compound; functional; remark; n-type barrier height [eV]; p-type barrier height [eV]
P6/mmm NbAu2(10-10) on Pmc21 AlGaN2(010) [wurtzite (10-10)], fit 2; r²SCAN+rVV10 with HSE06 band edges; this method failed a lab check: a barrier's change between two metals on one substrate; 1.87; 2.52